{"compound": "B19 PtMo", "method": "r²SCAN + Boltzmann transport", "remark": "this method missed its lab check", "electron mean free path in the a direction at 295 K, as the ρλ product over the electron-phonon resistivity [nm]": 5.48, "phonon-limited electron mean free path at 295 K along the b axis, calculated as ρλ divided by the phonon-limited resistivity [nm]": 5.38, "EMFP at 295 K, ∥ c (ρλ product / phonon-limited resistivity) [nm]": 5.82, "current-weighted electron mean free path along the a axis at 295 K [nm]": 6.16, "current-weighted electron mean free path along the b axis at 295 K [nm]": 6.81, "current-weighted electron mean free path along the c axis at 295 K [nm]": 7.16}
{"compound": "Ru₂YSi₂", "space_group": "I4/mmm", "method": "RPBE + Boltzmann transport", "remark": "the same calculation in r2SCAN missed its lab check", "electron mean free path in the a direction at 295 K, as the ρλ product over the electron-phonon resistivity [nm]": 8.18, "EMFP at 295 K, ∥ c (ρλ product / phonon-limited resistivity) [nm]": 8.44, "current-weighted electron mean free path along the a axis at 295 K [nm]": 8.66, "current-weighted electron mean free path along the c axis at 295 K [nm]": 8.91}